DFT results

When ordered Cd₀.₅Mg₀.₅S (P4/mmm, No. 123) is calculated with r2SCAN meta-GGA, the volume is 19.1 Å³/atom.
We ran r²SCAN+rVV10 on NiO₂F₂ (P-1, No. 2) (constrained to the PdO₂F₂ lattice) and found that its net magnetic moment is 0.00 μB/atom.
We ran PBEsol+SOC on GdTeSe₂O (P4/nmm, No. 129) and found that its density of states within about 0.2 eV of the Fermi level is 0.144 states/eV per atom, its largest spin moment on one atom is 6.732 μB and its largest orbital moment on one atom, in size is 0.022 μB.
We ran HSE06 hybrid DFT on TiSiO₄ (P2/c, No. 13) and found that its calculated band gap is 3.92 eV.
We ran HSE03 on BaTeSe₂ (P4mm, No. 99) (-1% (001) biaxial strain) and found that its calculated band gap is 0.00 eV.
When In₂Ga₃BP₆ (Pmm2, No. 25) is calculated with vdW-DF2, the volume is 22.3 Å³/atom.
When PbRu₂O₆ (P-31m, No. 162) (constrained to the PbMn₂O₆ lattice) is calculated with DFT (PBEsol), the lowest optical phonon at the zone centre (negative if imaginary) is -177.1 cm⁻¹.
When RbOsF6 (R-3) is calculated with AM05, the net magnetic moment is 0.38 μB/atom.